DFT results

CaHf$_{2}$Be$_{3}$ (space group R$\bar{3}$m); r2SCAN meta-GGA; maximum local magnetic moment: 0.16 μB; saturation magnetisation μ_0M_s: 0.00 T; magnitude of the spin polarization at the Fermi level: 0.00 %
GaOF (space group Pnma); r2SCAN+rVV10; cell volume per atom: 11.2 Å^3/atom
Cu$_{9}$Mg$_{2}$GaSn$_{4}$Te$_{16}$ (space group P2), hydrogen interstitial ($\mathrm{H_{i}}$); r2SCAN+rVV10; interstitial hydrogen binding energy: -0.81 eV; effective volume of one added hydrogen atom: 14.3 Å3; change in total cell magnetisation on addition of one hydrogen atom: 0.00 μB
Sc$_{6}$Cu$_{2}$O (10$\bar{3}$) (space group P2$_{1}$/c); r2SCAN+rVV10; surface formation energy: 1.81 J m-2